First-principles data

Task: estimate the r²SCAN (VASP) result for Sc_Al at the (111) intrinsic stacking fault in AlP (space group F-43m, no. 216) (charge 0).
Answer: relaxation volume far from the fault 10.5 Å³

Q: What does r2SCAN give for interstitial O at the (9 -5 -4 -3)/(-3 8 -5 -7) asymmetric grain boundary (77°) of hcp Ru (site ranked 1 of 116 from the most stable by a learned potential, 1.09 solute atoms per nm²)?
A: The minimum O-Ru distance is 2.04 angstrom, the q_Bader(O solute) is -0.99 e and the Voronoi atomic volume at the oxygen solute is 13.0 Å³.

Q: What does ωB97M-V//ωB97X-D3(BJ) give for the gas-phase dissociation MoCp(CO)(NO)⁺ → MoCp(CO) + NO⁺ (remark: not checked against measurements; far from the other functionals; the double hybrid and the other functionals disagree; a ground state's spin is unsure)?
A: The energy of dissociation at 0 K is 5.42 eV.

Task: estimate the ωB97X-D3(BJ) result for an intermediate of the gas-phase protolysis TiI4 + N2H4 → Ti(NH2NH)I3 + HI (singlet, whose only reacting bonds are the old H-N and the new Ti-N).
Answer: entropy difference ΔS vs. free reactants (298 K, 1 bar) -156.6 J/(mol K), length of the additional I-H bond between the two reactants 2.33 angstrom, I-H MBO (additional reactant–reactant bond) 0.28 and net charge of the first reactant fragment from Hirshfeld population analysis -0.39 e

Q: What does PBEsol + defect scattering theory give for a Ni-for-Rh substitution in RhAl (space group Pm-3m, no. 221) (remark: not checked against measurements)?
A: The dρ_0/dc (c → 0) is 5.04 μΩ cm per at.%.

Q: What does r²SCAN+rVV10 give for NH adsorbed on the clean Mo(110) surface (coverage 0.89 per nm², intact) (remark: this method missed its lab check)?
A: The E_ads (negative for stable adsorption) is -5.98 eV.

Q: What does RPBE//r²SCAN+rVV10 give for the reaction I(g) → I(surface) on initially bare Al(110), after adsorbing 8.9 I per nm² (0.90 nm² cell) (remark: r2SCAN+rVV10 missed its lab check; a rebuilt layer, which a real surface needn't reach)?
A: The mean differential reaction energy over the range from zero to this coverage is -2.01 eV.

Q: What does r2SCAN give for a Ga atom (bonded to 4 O; 2.91 Å from the defect) at an O vacancy (charge +2; the missing O was bonded to 2 In and 1 Ga; nearest metals In at 2.4 Å, In at 2.5 Å, Ga at 2.9 Å, Ga at 3.0 Å and Zn at 3.1 Å) in amorphous InGaZnO4 of low density (5.53 g/cm³) (remark: such values missed their lab check; a learned potential made the glass)?
A: The ⁷¹Ga quadrupole coupling constant (C_Q) is 14.1 MHz and the asymmetry parameter η of the electric field gradient tensor is 0.76.

Q: What does RPBE//r²SCAN+rVV10 give for the etch step (*O)3Si(OCH3) + HF(g) + H2O(g) → (*O)2SiF(OCH3) + *OH + H2O(g) (HF breaking the Si-O back bond, with H2O as the proton's relay) on α-cristobalite SiO2 cut along the (101) plane and hydroxylated to 4.9 Q³ Si–OH groups per nm² (1.63 nm² cell) (remark: r2SCAN+rVV10 missed its lab check on barriers; a better way to the gas may need less)?
A: The overall energy barrier (largest increase from any state to a subsequent one, including desorption) is 1.73 eV.

Q: What does PBEsol give for the band of the twist of CH2 bonded to C and N (3 modes per cell) at the reacting site after the step Si-H* + Hf(NEtMe)4 → Si-Hf(NEtMe)3* + HNEtMe on Si(111) slab with a single H atom adsorbed on every top-layer atom (1.2 nm² cell) (remark: the product may have lower forms)?
A: The harmonic vibrational frequency (intensity-weighted average) is 1277 cm^-1.

Q: What does r²SCAN+rVV10 give for a rocksalt (RS) Al0.67Sc0.33N supercell with substitutional doping of 2.08 Ca per 100 cations and 2.08 O per 100 anions (stress-free, one quasi-random Al31Sc16CaN47O cell)?
A: The effective number of nearest neighbors of Al is 5.8, the mean bond length at Al sites is 2.068 angstrom, the effective number of nearest neighbors of Sc is 5.9, the mean bond length at Sc sites is 2.165 angstrom, the effective number of nearest neighbors of Ca is 5.9 and the mean bond length at Ca sites is 2.241 angstrom.

Q: What does r²SCAN+rVV10 give for the reaction Hf(NEtMe)4 → Hf(NEtMe)3* + NEtMe* (Hf(NEtMe)4 = tetrakis(ethylmethylamido)hafnium) at a full inhibitor layer of 3-hexyne (bound by hexyne → C6H9* + ½ H2; 2.7 per nm²), less one molecule per cell, on bare Cu(111) surface (1.48 nm² cell) (remark: not checked against measurements; the inhibitors move aside, over an unknown barrier)?
A: The ΔETS (vs. separated reactants) is 1.10 eV, the activation barrier relative to the adsorbed state is 2.18 eV, the ETS(inhibited) − ETS(uninhibited), each at its best site is 2.62 eV and the energy of the adsorbed products relative to the separated reactants is 0.40 eV.